{"formula": "K₂ThF₆", "sg": "P-62m", "xc": "DFT-r2SCAN", "calculated VBM–CBM gap [eV]": 7.25}
{"formula": "+0.5%-strained Pt/Rh(111) surface at 10000 Pa and 250 °C", "xc": "PBE", "remark": "counted from water less hydrogen", "energy of oxygen in the adsorbed state [eV]": 1.88}
{"formula": "LiLaGe", "sg": "Pnma", "xc": "DFT-r2SCAN", "mass density [g cm⁻³]": 5.21, "signed distance to the hull of all other phases (positive above) [meV per atom]": 9, "atomization energy per atom [eV per atom]": 3.90, "density of states at the Fermi energy [per eV per atom]": 0.10}
{"formula": "LaTh₃N₅", "sg": "R3m", "xc": "DFT-r2SCAN", "calculated minimum direct band gap [eV]": 1.84}
{"formula": "CrRh₂Te₄", "sg": "C2/m", "xc": "r2SCAN+rVV10", "calculated VBM–CBM gap [eV]": 0.00}
{"formula": "Na₂SrO₂", "sg": "P-3m1", "xc": "DFT-HSE06", "calculated minimum direct band gap [eV]": 4.27}
{"formula": "LaMgSi", "sg": "I4/mmm", "xc": "DFT-r2SCAN", "mass density [g cm⁻³]": 4.26, "signed distance to the hull of all other phases (positive above) [meV per atom]": 21, "density of states at the Fermi energy [per eV per atom]": 0.43}
{"formula": "MoS2: monolayer MoS2 with 1 C and 1 H added, and 3 S removed, structure 3bc8c1", "xc": "PBEsol", "energy referenced to the starting point [eV]": 0.27}